First-principles data

Compound, Case, Theory, Remark, Result
non-crystalline In–Ga–Zn oxide with [In]:[Ga]:[Zn] = 10:1:1, "Ga atom (with a share of the trapped electrons; neighbours O at 1.89, 1.89 and 1.95 Å; nearest metal In at 2.88 Å; 1.5 Å from the defect) at an O vacancy (charge 0; the missing O was bonded to 3 In and 1 Ga; nearest metals Ga at 1.5 Å, In at 2.2 Å, In at 2.2 Å, In at 2.8 Å and In at 3.6 Å)", r²SCAN, "such values missed their lab check; a learned potential made the glass; the structure isn't a minimum in HSE06; includes a lasting rearrangement of the glass; the sign means little, as η is near 1", ⁷¹Ga QCC (C_Q) 15.6 MHz; asymmetry parameter of the nuclear quadrupole interaction 0.91
non-crystalline In–Ga–Zn oxide with [In]:[Ga]:[Zn] = 2:1:1, "Ga atom (neighbours O at 1.87, 1.91 and 1.92 Å; H at 1.55 Å; nearest metal In at 3.01 Å; 1.55 Å from the defect) at an O vacancy with one H 2.3 Å away (charge -1; as H on metal; the missing O was bonded to 1 In and 2 Ga; the metals nearest to the vacant site are Ga at 1.7 Å, In at 1.7 Å, Ga at 2.2 Å, Zn at 3.2 Å and In at 3.2 Å)", HSE06 on r2SCAN geometries, "such values missed their lab check; a learned potential made the glass; it may ionize in a larger cell; metals trap two of the electrons, and in HSE06 such forms are almost never as stable as charge +1", ⁷¹Ga QCC (C_Q) -28.6 MHz; asymmetry parameter of the nuclear quadrupole interaction 0.52
amorphous In-Ga-O with In:Ga = 2:1, "Ga atom (neighbours O at 1.81, 1.82 and 1.89 Å; H at 1.65 Å; nearest metal In at 3.30 Å; 1.65 Å from the defect) at an O vacancy holding two H (charge 0; as two H on metals; the missing O was bonded to 2 In and 1 Ga; nearest metals Ga at 1.9 Å, In at 2.0 Å, In at 2.1 Å, In at 3.4 Å and In at 3.8 Å)", LAK on r2SCAN geometries, such values missed their lab check; a learned potential made the glass; the structure isn't a minimum in HSE06; includes a lasting rearrangement of the glass, ⁷¹Ga QCC (C_Q) 14.1 MHz; asymmetry parameter of the nuclear quadrupole interaction 0.65
amorphous Ga-Zn oxide (Ga:Zn = 1:2), "Ga atom (bonded to 4 O; 3.23 Å from the defect) at interstitial H (charge -1; as a hydroxyl; nearest metals Zn at 2.4 Å, Zn at 2.5 Å, Zn at 2.6 Å, Zn at 2.6 Å and Ga at 3.2 Å)", HSE06 on r2SCAN geometries, "such values missed their lab check; a learned potential made the glass; metals trap two of the electrons, and in HSE06 such forms are almost never as stable as charge +1; includes a lasting rearrangement of the glass; the sign means little, as η is near 1", ⁷¹Ga QCC (C_Q) -12.7 MHz